First-principles data

Compound	Case	Method	Remark	Binding energy Eb of the zinc 2p3/2 level with respect to the vacuum level of the surface without adsorbates (calibrated to one measured line) [eV]
fluorinated wurtzite ZnO(10-10), with 11.9 F per nm²	surface Zn atom (bonded to 3 O, and to Cl of the adsorbate; 2.6 Å below the adsorbate-free surface's top heavy atom) beside reacted MoO2Cl2 (split into ClMoO2 (on F, O and Zn) and Cl (on Zn)), 0.75 nm⁻² coverage	PBEsol ΔSCF on r2SCAN+rVV10 geometries	its lab check passed, but had no case like this; the surface is metastable, as it has a lower form; its calibration, in a metal, may not carry over; other products may be lower	1027.90
bare amorphous InGaZnO4 substrate	surface Zn atom (bonded to 3 O, and to N of the adsorbate; 1.6 Å below the adsorbate-free surface's top heavy atom) beside reacted ZrCp(NMe2)3 (split into C9H17N2Zr (on O and Zn) and C2H6N (on Ga)), 0.86 nm⁻² coverage	r2SCAN ΔSCF on r2SCAN+rVV10 geometries	its lab check passed, but had no case like this; one small patch, and a learned potential made the glass; its calibration, in a metal, may not carry over; other products may be lower	1027.08